Computed values

YAlN₂ in Pna2₁ | sX-LDA | calculated band gap 3.18 eV
(001) Ti₃Ni₂Si₄ surface in C2/m, 6.8 Å film | r2SCAN+rVV10 | calculated band gap 0.00 eV
(110) Y₄HfN₅ surface in I4/m, 5.3 Å film | PBEsol | calculated band gap 0.00 eV
Mo₃VSe₇Te in Cm, 2D slab, 1 layer | LDA | calculated band gap 0.00 eV
BaSr₃Cd₄Sb₄Br₄ in Pm | HSE06 | calculated band gap 0.96 eV
SnGe₄SSe₄ in R3m | GW (G₀W₀@r2SCAN) | calculated band gap 0.39 eV
Rb₂ZrBr₃Cl₃ in Fmm2 | B3PW91 | calculated band gap 4.42 eV
Ti₅Tl₃ in Cmmm | optB88-vdW | calculated band gap 0.00 eV
Zr₄Rh₄Sb₃As in P4̄3m | HSE06 | calculated band gap 1.65 eV
(010) Ir₂Si surface in Pnma, 8.0 Å film | HSE06 | calculated band gap 0.00 eV
(001) Ti₂NbPt₃ surface in Imma, 5.9 Å film | PBEsol+DMFT | calculated band gap 0.00 eV
(100) Ag₂Cu₇ surface in C2/m, 15.6 Å film | PBEsol | calculated band gap 0.00 eV
Pd4Au3Sn2 in C2/m, (010) surface, 8.3 Å film | HISS | calculated band gap 0.00 eV
Na₅AuBr₄ in C2/m | r2SCAN | calculated band gap 3.32 eV
TaGa2Al, (100) film, about 11 Å thick ({110} on the underlying tetragonal axes) | PBEsol | calculated band gap 0.00 eV
PbZrF6 in Cmme, (110) surface, 15.6 Å film | HSE06 | calculated band gap 6.69 eV